We ran mBEEF on F substituting for O (2-fold site) in In2TiO5 [Cmcm] (1 in 30) and found that its calculated largest eigenvalue gap in the neighborhood of the Fermi level is 3.106 eV and its calculated electronic gap between occupied and empty levels is 0.000 eV.
We ran HSE06 on ZrTiPdIn (110) [P4mm, No. 99] (6.4 Å film) and found that its electronic DOS in a window of about ±0.2 eV centered on the Fermi energy is 0.472 states/eV per atom.
When K2Au4AsPSe8 [P222] is calculated with PBEsol+D3 (remark: doubtful: it includes the strain energy of another functional's geometry), the mixing energy relative to KAu2PSe4 and KAu2AsSe4 in the I222 structure is 0.259 meV atom⁻¹.
We ran HSE06 on Zn2WO4 (001) [C2/c, No. 15] (6.5 Å film) (remark: doubtful: the cells may differ in a second way, such as a distortion that only some of them made, so their differences needn't come from the stated change) and found that its conduction band minimum below the vacuum level is 2.9 eV.
We ran LDA on BaSr2Fe2O6 [I4/mmm] (remark: not the ground state; doubtful: it includes the strain energy of another functional's geometry) and found that its ΔE_f is -2.6 eV per atom.
We ran optB88-vdW on Sn substituting for Ga (site 4 of 4) in In3Ga4P7 [R3m, No. 160] (1 in 12) and found that its calculated electronic gap between occupied and empty levels is 0.000 eV.
We ran HISS+SOC on Ti substituting for Sn (site 2 of 2) in NbMoSn2S8 [Pmm2, No. 25] (1 in 4) and found that its electronic DOS in a window of about ±0.4 eV centered on the Fermi energy is 0.249 states/eV per atom.
When SrNi2P2 (100) [I4/mmm, No. 139] (15.6 Å film) is calculated with LDA, the electronic DOS in a window of about ±0.2 eV centered on the Fermi energy is 0.659 states/eV per atom.
We ran r2SCAN on N substituting for O in CuAuO2 [P6_3/mmc, No. 194] (1 in 16) and found that its lattice parameter along the a axis is 2.983 angstrom, its unit-cell edge length c is 12.13 angstrom, its mean dopant–neighbour distance over the 4 closest atoms is 1.967 angstrom and its per-atom volume change ΔV/V_0 is -0.269 %.
When a freestanding sheet of SiP [R3m, No. 160] (4 layers) is calculated with HSE06+D3, the conduction band minimum below the vacuum level is 4.3 eV.
We ran SevenNet-0 (machine-learned potential) on the (11-20) surface of La2CoMnO6 [R-3] (8.2 Å film) and found that its surface energy σ is 0.8 J/m^2.
When Na5HCl4 (100) [I4/mmm, No. 139] (5.9 Å film) is calculated with HISS, the calculated minimum direct energy gap is 4.702 eV.
When the (11-20) surface of LaAgPb [P63mc] (4.9 Å film) is calculated with LDA, the ionization potential (IP) is 4.2 eV.
We ran PBEsol on Mg2Sn2GeO8 (100) [C2/m, No. 12] (10.0 Å film) and found that its surface energy σ is 0.7 J/m^2.
We ran r2SCAN on a neutral Nb vacancy defect (8-fold site) in Ti4Nb3Pd [Pmmm, No. 47] (32-atom cell, from the pure elements) and found that its formation energy E_f is 1.6 eV.
When Zn3P2O8 [P-1] is calculated with r2SCAN, the ΔE_f is -2.2 eV per atom. When Zn3P2O8 (phase not stated) is measured, the formation enthalpy is -2899.5 kJ/mol (298 K).
When Ti2Mo2N3 (100) [I4/mmm, No. 139] (10.5 Å film) is calculated with vdW-DF3-opt1 (remark: doubtful: it includes the strain energy of another functional's geometry), the surface energy σ is 2.0 J/m^2.
When ordered Cd0.4Zn0.6S0.2Se0.8 (100) [C2, No. 5] (13.7 Å film) is calculated with HISS, the calculated minimum direct energy gap is 2.135 eV.
When a neutral Li interstitial in Ba2ZrSnO6 [Fm-3m, No. 225] (40-atom cell, from the pure elements) is calculated with SCAN (remark: doubtful: it includes the strain energy of another functional's geometry), the formation energy E_f is 2.9 eV.
When V substituting for Mo (site 1 of 2) in Zn3Mo2O9 [P21/m] (1 in 4) is calculated with LDA, the calculated electronic gap between occupied and empty levels is 0.000 eV.
When Y2Co5Ni5 [Pmmm, No. 47] is calculated with HISS (remark: doubtful: the cells may be in different spin or electronic states, so their differences needn't come from the stated change), the electronic DOS in a window of about ±0.4 eV centered on the Fermi energy is 0.240 states/eV per atom, the spin polarization around the Fermi energy is 11.88 % and the largest local magnetic moment (spin contribution) is 2.245 μ_B.
We ran HSE06 on Ni substituting for Ti in Ba3HfTi2O9 [P-3m1, No. 164] (1 in 4) and found that its calculated largest eigenvalue gap in the neighborhood of the Fermi level is 2.525 eV and its calculated electronic gap between occupied and empty levels is 2.525 eV.
We ran PBEsol on a neutral O interstitial in Ir2B3 [P63/mmc] (70-atom cell) (remark: doubtful: the cells may differ in a second way, such as a distortion that only some of them made, so their differences needn't come from the stated change) and found that its electronic DOS in a window of about ±0.4 eV centered on the Fermi energy is 0.209 states/eV per atom.
When Na6CdGe2 (010) [C2/m, No. 12] (7.8 Å film) is calculated with PBEsol, the surface energy σ is 0.5 J/m^2.
We ran PBEsol+D3(BJ) on ordered In0.6Ga0.4P [Cm, No. 8] and found that its calculated largest eigenvalue gap in the neighborhood of the Fermi level is 0.915 eV and its calculated electronic gap between occupied and empty levels is 0.915 eV.
When a freestanding sheet of VMoNbS6 [Cm, No. 8] (1 layer) is calculated with LDA (remark: doubtful: the gap is so narrow that the bands may be crossed or inverted), the calculated energy band gap is 0.0 eV.
When ScAuSi (11-20) [P-6m2, No. 187] (4.2 Å film) is calculated with PET-MAD-S 1.6 (machine-learned potential), the surface energy σ is 1.5 J/m^2.
We ran PET-OMat-S (machine-learned potential) on a neutral P vacancy defect (site 1 of 3) in Sr2CuNi3P4 [P-4m2, No. 115] (30-atom cell, from the pure elements) and found that its formation energy E_f is 1.3 eV.
We ran optB88-vdW on ordered YIr2Ge0.5Si1.5 [P-4m2, No. 115] and found that its electronic DOS in a window of about ±0.4 eV centered on the Fermi energy is 0.467 states/eV per atom.
We ran PBEsol on a neutral Mn vacancy defect in β-MnO2 [P4_2/mnm, No. 136] (24-atom cell, Mn-rich) and found that its formation energy E_f is 7.3 eV.
When Se substituting for Bi in K4Na2AsBi [P-6m2, No. 187] (1 in 4) is calculated with PBEsol (remark: doubtful), the total spin magnetic moment of the cell is 0.247 μ_B and the largest local magnetic moment (spin contribution) is 0.003 μ_B.
When a freestanding sheet of ordered In0.875Ga0.125Se [Cm, No. 8] (1 layer) is calculated with HSE06+D3(BJ) (remark: doubtful: it includes the strain energy of another functional's geometry), the ΔE_f is -0.5 eV per atom.